## SnGe2 [C2/m]
DFT (LDA) results
volume: 25.3 Å³/atom

## triclinic Br6 Cl2 Hf1 Zr1 [P1, triclinic]
PBE0 results
remark: doubtful: it includes the strain energy of another functional's geometry
energy of mixing from HfZrCl8 and HfZrBr8 in the P2 structure: 0.124 meV/atom

## orthorhombic S3 Se1 Sn2 [Pmc21, orthorhombic], sheet, 2-layer slab
PBEsol+D3(BJ) results
remark: doubtful
ionization potential: 5.99 eV

## Mg2Ag [I4/mmm], (001) surface, 5.0 Å film
DFT (PBEsol) results
remark: doubtful: the k-mesh, or the interpolation on it, may be too coarse
work function: 3.49 eV

## monoclinic aluminium chloride [C2/m, monoclinic], sheet, 2-layer slab
hybrid DFT (HSE06) results
ionization potential: 8.82 eV

## orthorhombic Hf1 O4 Sn1 [Cmmm, orthorhombic], neutral Hf vacancy defect (Vac_Hf), calculated in a cell of 24 atoms
DFT (PBE) results
mean outward shift of the defect site's first shell of neighbours: 0.161 Å
largest shift of a host atom: 0.188 Å

## orthorhombic Al2 Ba3 Si2 [Immm, orthorhombic], (010)-oriented surface, 12.8 Å thin film
DFT (PBE) results
mean distance to the nearest neighbour: 2.925 Å
distance between the film's outermost nuclei: 10.33 Å
shortest distance between two atoms: 2.517 Å

## hexagonal zirconium trichloride [P63/mcm, hexagonal], Ta replacing Zr (Ta_Zr), 1 in every 6 substituted
PBE+D3(BJ) results
lattice constant a: 6.299 Å
lattice constant c: 5.921 Å
mean distance from the doped site to its 6 nearest neighbours: 2.480 Å
change in volume per atom: -1.500 %

## beta-gallium(II) selenide [P63/mmc, hexagonal], sheet, 2-layer slab
DFT (LDA) results
electron affinity: 4.37 eV
experiment: GaSe (phase not stated): electron affinity 3.35 eV

## hexagonal Co6 Ge6 Ti1 [P6/mmm, hexagonal], (10-11)-oriented surface, 11.4 Å thin film
DFT (LDA) results
density of states within about 0.2 eV of the Fermi level: 0.763 states/eV per atom

## monoclinic Ge1 O4 Si1 [P21, monoclinic], (001)-oriented surface, 7.0 Å thin film
DFT (LDA) results
ionization potential: 8.06 eV

## rhombohedral Bi2 Mn1 Se2 Te2 [R3m, rhombohedral], sheet, 2-layer slab
rev-vdW-DF2 results
mean distance to the nearest neighbour: 2.885 Å
height between the outermost atoms: 23.80 Å
mean spacing of the layers: 13.30 Å